Calculations on the gas-phase dissociative electron attachment e⁻ + PtCl(CO) → Pt(CO) + Cl⁻ with B2GP-PLYP-D3(BJ)//ωB97X-D3(BJ) (remark: not checked against measurements; includes a large, rough spin-orbit shift) yield a thermodynamic threshold (T = 0 K) of -0.53 eV. Calculations on electron-impact ion-pair formation from gas-phase SnH3(SiH3) producing SnH3⁻ and SiH3⁺ with B2GP-PLYP-D3(BJ)//ωB97X-D3(BJ) (remark: not checked against measurements) yield a thermodynamic threshold (T = 0 K) of 9.05 eV.